DFT results

Calculations on the point defect Vac$_{Ca}^{×}$ in AuCaSi$_3$Sr [Fmmm] (24-atom cell, from the pure elements) with GGA-PBEsol yield a formation energy of 3.45 eV.

With r2SCAN+rVV10, we obtain for Co$_4$Ir$_5$(1 0 0) [I4/mmm] (7.8 Å film) (remark: not the ground state) a DOS within ~0.2 eV of E$_F$ of 1.055 states/eV per atom, a near-E$_F$ spin polarization of -7.97 % and a largest local spin magnetic moment μ$_{spin}$ of 2.156 μ_B.

Calculations on GeNi [P6/mmm] with GGA-PBEsol yield a DOS within ~0.2 eV of E$_F$ of 0.628 states/eV per atom.

With HSE06, we obtain for the (100) surface of Pd8GaTe2 [P-1] (8.1 Å film) a DOS within ~0.2 eV of E$_F$ of 0.339 states/eV per atom.